Computed values

Task: estimate the r2SCAN result for monoclinic Mg₁₃Ir intermetallic (space group #12).
Answer: calculated band gap with spin-orbit coupling 0.00 eV

Q: What does r2SCAN give for Ca5Au6Ga4 (space group Cm)?
A: The electrons per atom (filled shells, Au 5d) is 9.7, the band centre from the Fermi level (filled shells, Au 5d) is -4.77 eV, the electrons per atom (filled shells, Ga 4s) is 1.5, the band centre from the Fermi level (filled shells, Ga 4s) is -6.29 eV, the electrons per atom (filled shells, Ga 4p) is 2.9 and the band centre from the Fermi level (filled shells, Ga 4p) is -2.46 eV.